Simulation summary

| Compound | Space group | Functional | Remark | ΔHf [eV atom⁻¹] |
|---|---|---|---|---|
| ordered PtS0.5Se1.5 | No. 164 | BEEF-vdW | doubtful: it relaxed to a cell whose proportions differ from the given one's by over 8% | -0.35 |